Calculated properties

- C1 Hf4 N4 Ti1 (I4/m, no. 87): HSEsol DOS near EF (about ±0.4 eV) 0.276 states/eV per atom
- Ge1 Y1 Zr1 (I4/mmm, no. 139): AM05 DOS near EF (about ±0.4 eV) 1.035 states/eV per atom